Computed values

Formula & Space group & Functional & Remark & Theoretical band gap [eV] \\
\hline
LiSm4Ni & F-43m & r2SCAN & 4f levels left out & 0.00 \\